Calculated properties

HSE06 predicts that the (11-20) surface of InSnBi (P3m1) (8.5 Å film) has a theoretical band gap of 0.00 eV.

HSE06 predicts that CrLaF$_6$(001) (#225) (8.4 Å film) has a theoretical band gap of 5.16 eV.

r2SCAN+rVV10 gives Sn2TiTe5Se (Cm) a theoretical band gap of 0.00 eV.

r2SCAN predicts that GaAuS$_2$(010) (#9) (4.2 Å film) has a theoretical band gap of 1.96 eV.

HISS gives the (11-20) surface of InBiTe2 (R3m) (13.1 Å film) a theoretical band gap of 1.11 eV.

r2SCAN+SOC predicts that Ti$_2$HfN(100) (#65) (6.8 Å film) has a theoretical band gap of 0.00 eV.

HSE06 gives the (100) surface of TiVGe (P4/nmm) (10.6 Å film) a theoretical band gap of 0.00 eV.

evGW0@r2SCAN gives LiI (Fm-3m) a theoretical band gap of 6.38 eV. In the lab, it shows a band gap of 6.1 eV (rock salt, mostly low-temperature values).

PBEsol+DMFT predicts that the (10-10) surface of Sn2NiF6 (P-3) (5.1 Å film) has a theoretical band gap of 5.22 eV.

r2SCAN+D3(BJ) gives TiMgO$_3$(001) (#2) (10.1 Å film) a theoretical band gap of 3.93 eV. As measured, bulk TiMgO3 (geikielite, R-3) has a band gap of 3.7 eV.

HSE06 predicts that SnGeO$_3$ (#148) has a theoretical band gap of 2.81 eV.

r2SCAN gives Ga$_2$Ge$_2$O$_7$(010) (#14) (9.7 Å film) a theoretical band gap of 2.64 eV.

r2SCAN predicts that the (10-11) surface of Y2Se3 (R-3c) (8.8 Å film) has a theoretical band gap of 2.42 eV.

HSE06 predicts that SnAg$_2$S$_2$Te(100) (#36) (18.4 Å film) has a theoretical band gap of 1.63 eV.

r2SCAN0 gives CdSrSbBr (#12) a theoretical band gap of 1.90 eV.

HISS gives SnGaMg$_4$(101) (#123) (3.8 Å film) a theoretical band gap of 0.00 eV.

HISS gives GaIn$_7$Se$_8$ (#160) a theoretical band gap of 1.57 eV.

LDA gives CsSnSe3 (P-1) a theoretical band gap of 1.06 eV.

r2SCAN gives InMg$_2$N(11$\bar{2}$0) (#166) (9.6 Å film) a theoretical band gap of 0.00 eV.

HISS+SOC predicts that NiRb$_2$Sb$_2$(100) (#63) (7.3 Å film) has a theoretical band gap of 1.55 eV.

rev-vdW-DF2 predicts that a sheet of In2TeSe (P-3m1) (2 layers) has a theoretical band gap of 0.74 eV.

HSE06 gives the (101) surface of Ba4SnP (P4/mmm) (13.7 Å film) a theoretical band gap of 0.00 eV.

PBEsol predicts that tetragonal CeC$_2$(110) (13.1 Å film) has a theoretical band gap of 0.00 eV. As measured, bulk CeC2 (CaC2 type, I4/mmm) has a band gap of 0 eV (metallic, no gap).

HSE06 gives NaFrH$_2$(100) (#129) (9.0 Å film) a theoretical band gap of 3.37 eV.